compound, space group, functional, compression modulus [GPa]
hexagonal WMoO4, P-6m2, r2SCAN+U, 90
monoclinic Ac2O3, C2/m, PBEsol, 103
orthorhombic Ca3Al6N8, Pbam, r2SCAN, 143
rhombohedral Ba3SrGa3Al3O12Te, R3, r2SCAN, 80
RaPtH3, C2/c, r2SCAN+rVV10, 41
ScHSe, P-6m2, r2SCAN, 99
MgGeSe2, R-3m, r2SCAN, 64
hexagonal Zr3V2Sn3, P63/mcm, r2SCAN, 112
orthorhombic Y2AlSi, Amm2, PBEsol, 81
MgNb5Sb2, P-4m2, r2SCAN+rVV10, 154
Ca6Ta7N14, R-3, PBEsol, 202
hexagonal ScTi2W2MoC6, P63/mmc, r2SCAN, 305
HfNbONS2, P21, r2SCAN+rVV10, 165
rippite (KNbSi2O7), -, r2SCAN, 108
orthorhombic Sc3TiTa, Pnma, r2SCAN, 76
As2SO8, Cc, r2SCAN+rVV10, 117